DFT results

At the r2SCAN level, the (110) surface plane of Ga2GeTe (I-42d, #122) shows an ionisation energy of 4.8 eV.